Calculated properties

Mo2As2P (Cm) by optB88-vdW (remark: doubtful: it includes the strain energy of another functional's geometry) -> configurational energy relative to the ordered Imm2 structure containing 30% unlike pairs -26.28 meV per atom